MgHg2ZnSe4 in I-4, No. 82 / DD-r2SCANH with spin-orbit coupling / calculated electronic band gap 1.46 eV
Bi7Ni3GaSiO24 in P2/c, No. 13 / r2SCAN+U (remark: the magnetic order is undecided) / magnetic moment per atom 0.00 μB/atom